Calculated properties

Pb4SnS4Se (space group R-3m) by GAM (remark: doubtful) -> effective mass of electrons 0.19 m_e
MgGaInSe2Te2 (space group C2) by r²SCAN -> effective mass of electrons 0.19 m_e
Ga3BP4 (space group P-4m2) by MS0 -> effective mass of electrons 0.39 m_e
CuHg2BSe2S2 (space group Pmn21) by HSE -> effective mass of electrons 0.13 m_e
AsNa2O4Y (space group P2/m) by optB86b-vdW -> effective mass of electrons 0.47 m_e
Al2Se4Sr (space group P4/nbm) by r²SCAN -> effective mass of electrons 0.42 m_e
NOSrY (space group P4/mmm) by TM (remark: doubtful) -> effective mass of electrons 0.24 m_e
MgHgZn2Te4 (space group I-42m) by AM05 -> effective mass of electrons 0.08 m_e
AuCa2N (space group R3m) by r²SCAN -> effective mass of electrons 0.18 m_e
K2WO2F4 (space group C2/m) by GGA-PBEsol (remark: doubtful) -> effective mass of electrons 6.96 m_e
GaIn3Sb4 (space group P-4m2) by HSE (remark: doubtful: the gap is so narrow that the bands may be inverted) -> effective mass of electrons 0.02 m_e
S2SeTeW2 (space group Cm) by r²SCAN+rVV10 -> effective mass of electrons 0.43 m_e
AsB5P3Sb (space group R3m) by LDA (remark: doubtful: the gap is so narrow that the bands may be inverted) -> effective mass of electrons 0.32 m_e
Cd6MgS7 (space group R3m) by rev-vdW-DF2 -> effective mass of electrons 0.12 m_e
MgZrIrIn (space group F-43m) by MS2 -> effective mass of electrons 1.06 m_e
CaHgSe2 (space group R-3m) by GGA-PBEsol -> effective mass of electrons 0.09 m_e
Al3B4N7 (space group R3m) by rSCAN -> effective mass of electrons 0.42 m_e
P5Sb (space group Cm) by rev-vdW-DF2 (remark: doubtful: two programs disagree under rev-vdW-DF2) -> effective mass of electrons 0.35 m_e
CdPbTe2 (space group Pmc21) by GGA-PBEsol -> effective mass of electrons 0.43 m_e
Br4Cl4Cs3Fr (space group Amm2) by EV93 -> effective mass of electrons 1.60 m_e
IrKSe2 (space group R-3m) by GGA-PBEsol -> effective mass of electrons 0.30 m_e
Li2PSbSr2 (space group P-6m2) by r²SCAN -> effective mass of electrons 0.42 m_e
CsK2Nb2O8Y (space group P-3m1) by mTASK -> effective mass of electrons 1.26 m_e
GeS4Si (space group I-4) by GGA-PBEsol -> effective mass of electrons 0.80 m_e